First-principles data

a 6-atom Cu nucleus on low-cristobalite SiO2(101) carrying 4.9 Si-H surface species per nm² (unreacted with the surface) was studied in rev-vdW-DF2 (remark: the same calculation in r2SCAN+rVV10 missed its lab check; rests on an intact structure that is metastable against reacting with the surface; the flat form isn't level), where its energy of the heaped or upright form less the flat-lying form equals -0.44 eV.
Within r2SCAN+rVV10, Ru_2 adsorbed on NH-for-N substituted TiN(111) (the next N layer fully replaced by NH) (unreacted with the surface) (remark: this method missed its lab check; rests on an intact structure that is metastable against reacting with the surface; an idealized termination) is found to have an energy of the heaped or upright form less the flat-lying form of -0.49 eV.
Within rev-vdW-DF2, a 6-atom Au cluster on bare Si(100), with buckled dimers (p(2×2)) (unreacted with the surface) (remark: the same calculation in r2SCAN+rVV10 missed its lab check; a larger cell may hold a lower, longer shape; rests on an intact structure that is metastable against reacting with the surface) is found to have an energy of the heaped or upright form less the flat-lying form of 0.80 eV.
Within GGA-PBEsol, Pd_6 cluster supported on a MoS2 monolayer (unreacted with the surface) (remark: the same calculation in r2SCAN+rVV10 missed its lab check) is found to have an energy of the heaped or upright form less the flat-lying form of 0.06 eV.